Simulation summary

a-InGaZnO<sub>4</sub>, O atom (bonded to 1 In and 2 Ga; 2.25 Å from the defect) at interstitial H (charge +1; as a hydroxyl; nearest metals Ga at 2.4 Å, Ga at 2.5 Å, Zn at 2.7 Å, Ga at 3.0 Å and Ga at 3.1 Å) / HSE06 on r²SCAN geometries (remark: such values missed their lab check; a learned potential made the glass) / NQCC C_Q for ¹⁷O 3.75 MHz